First-principles data

rock-salt MgO, Cuᵢ, net charge +1 e; r²SCAN (remark: rough, as an atom is too loosely held to be harmonic); stretching force constant between Cu and O (the 4 nearest O): 8.1 eV/Å²; stretching force constant between Cu and Mg (the 4 nearest Mg): 9.1 eV/Å²
α-Al2O3 (R-3c), interstitial Cu, charge +1; GGA-PBEsol (remark: rough, as an atom is too loosely held to be harmonic); stretching force constant between Cu and O (the 6 nearest O): 4.3 eV/Å²; stretching force constant between Cu and Al (the 2 nearest Al): 8.9 eV/Å²